First-principles data

the intermediate in the aqueous cleavage of the Si-O bond of Si(CH3)2(OH)-OH (a cluster model of a low-k organosilicate) by HF, 3 further explicit waters, etchant at 1 mol/L, associative path; at this point: adduct / ωB97M-V/SMD//B3LYP-D4 / Si(central)–O(leaving) Wiberg index: 0.63 / IAO partial charge of the central Si: 1.72 e / q_IAO(leaving O): -0.82 e / Si–F Wiberg index for the newly created bond: 0.44
the gas-phase dissociative ionization e⁻ + P(SiH3) → P⁺ + SiH3 + 2 e⁻ / ωB97M-V//ωB97X-D3(BJ) (remark: not checked against measurements) / 0 K thermochemical limit for the reaction: 12.97 eV
reaction Ir(C2H4)2(Cp)* → Ir(cyclo[CCHCHCHCH])(C2H4)2* + H* on Ir(211) precovered with 5.5 H per nm², 1.82 nm² surface supercell / r2SCAN+rVV10//rev-vdW-DF2 (remark: the same calculation in rev-vdW-DF2 missed its lab check on clean surfaces' barriers) / activation energy (E_a) relative to the adsorbed reactant state: 0.91 eV / energy of the activated complex relative to the reactant in the gas phase: -2.39 eV
hydroxylated α-cristobalite SiO₂(101) (single silanols, 4.9 OH/nm²), C atom (bonded to H, 2 C and La; one of 15 alike) of intact adsorbed LaCp3, at a coverage of 0.61/nm² / r2SCAN on r2SCAN+rVV10 geometries / ground-state QTAIM charge of C: -0.21 e / spread of initial-state C 1s binding-energy shifts over like sites (maximum minus minimum): 0.27 eV